crystal & symmetry & method & mean electron mass [m_e] \\
\hline
Ca2PdSe & No. 166 & mTASK & 0.17 \\
Sr3Sc2Cu2O5Se2 & I4/mmm & DFT-LDA & 0.27 \\